Computed values

low-cristobalite GaPO₄(110) surface, 4.8 Å thick layer by PBE → ionization potential 8.10 eV
MgZnO2 (space group P3m1), (11-20) surface, 9.8 Å film by PBE → ionization potential 5.73 eV
Ge₅STe₄(010) surface (space group Cm, monoclinic), 4.2 Å thick layer by LDA → ionization potential 4.97 eV
ScInGaN₃(112̄0) surface (space group P3m1, trigonal), 9.5 Å thick layer by RPBE → ionization potential 4.14 eV
In2BAs3 (space group Imm2), (100) surface, 9.8 Å film by r2SCAN → ionization potential 5.04 eV
NaLaTe₂(101̄0) surface (space group R3̄m, rhombohedral), 7.9 Å thick layer by HSE06@PBE → ionization potential 5.62 eV
NaAsF₆(001) surface (space group Fm3̄m, cubic), 4.0 Å thick layer by LDA → ionization potential 9.75 eV
Zn₂CdO₃(100) surface (space group Cmc2₁, orthorhombic), 15.4 Å thick layer by r2SCAN+D4 → ionization potential 6.53 eV
Sr₂NF, (112̄0)-oriented slab, ≈8-Å-thick layer, film plane {110} in the underlying cubic frame by HSE06 → ionization potential 2.78 eV
GaAl₃N₄(010) surface (space group Cm, monoclinic), 4.7 Å thick layer by HSE06@PBE → ionization potential 6.29 eV
GeSiO₄(001) surface (space group P2₁, monoclinic), 7.1 Å thick layer by PBE+D3 → ionization potential 8.17 eV
InAlSeTe, nanosheet by PBEsol (remark: doubtful) → ionization potential 4.85 eV
MoSeTe, nanosheet by LDA (remark: doubtful) → ionization potential 5.59 eV
NaBiF₄(112̄0) surface (space group R3̄m, rhombohedral), 4.0 Å thick layer by rSCAN → ionization potential 7.07 eV
Sc₄AlN₅(110) surface (space group I4/m, tetragonal), 4.9 Å thick layer by PBEsol → ionization potential 3.45 eV
MgCdTe₂(112̄0) surface (space group P3m1, trigonal), 9.2 Å thick layer by LDA → ionization potential 5.84 eV